{"formula": "self-supporting (101)-cut sheet of tetragonal anatase (I41/amd) TiO2 made up of 6 layers of cations", "case": "2×1 in-plane supercell, bare slab, 2 Dy replacing Ti plus 1 O vacancy in a 39 Å² cell, dopants in the film's middle layers", "xc": "r2SCAN+rVV10", "remark": "not checked against measurements", "mean change on doping in the bond vectors of cation layer 1 (counted from the surface, mean of both faces) [Å]": 0.05, "mean change on doping in the bond vectors of cation layer 2 (counted from the surface, mean of both faces) [Å]": 0.19, "mean change on doping in the bond vectors of cation layer 3 (counted from the surface, mean of both faces) [Å]": 0.52}
{"formula": "free-standing (001) slab of monoclinic (P21/c) HfO2 with 6 cation layers", "case": "(2×1) surface supercell, unpassivated, 1 Ta_Hf + 1 N_O per 53 Å², dopants in the top cation layer", "xc": "r2SCAN+rVV10", "remark": "not checked against measurements", "mean change on doping in the bond vectors of cation layer 1 (counted from the face near the dopants) [Å]": 0.10, "mean change on doping in the bond vectors of cation layer 2 (counted from the face near the dopants) [Å]": 0.06, "mean change on doping in the bond vectors of cation layer 3 (counted from the face near the dopants) [Å]": 0.02, "mean change on doping in the bond vectors of cation layer 4 (counted from the face near the dopants) [Å]": 0.01, "mean change on doping in the bond vectors of cation layer 5 (counted from the face near the dopants) [Å]": 0.00, "mean change on doping in the bond vectors of cation layer 6 (counted from the face near the dopants) [Å]": 0.00}